Compound	Case	Functional	Remark	log10 of the reactive sticking probability at 300 °C, assuming no blocking by the layer
the reaction Ru(CH2CHCH2)2(cod)* → Ru(CH2CHCH2)(CH2CHCH)(cod)* + H* on Ru(0001) precovered with 7.5 O per nm²	1.59 nm² cell, cod: 1,5-cyclooctadiene	harmonic transition-state theory on r2SCAN+rVV10//rev-vdW-DF2	the same calculation in rev-vdW-DF2 missed its lab check on clean surfaces' barriers; any barrier to entering the layer is left out; may be too fast, as any rise to the separated fragments isn't counted	0.0